Within hybrid DFT (HSE06), Ta substituting for Nb in a sheet of HfNb2Se6 (1 in 6) (remark: doubtful: the cells may differ in a second way, such as a distortion that only some of them made, so their differences needn't come from the stated change) is found to have an average DOS within approximately ±0.4 eV of the Fermi level of 0.124 states/eV per atom.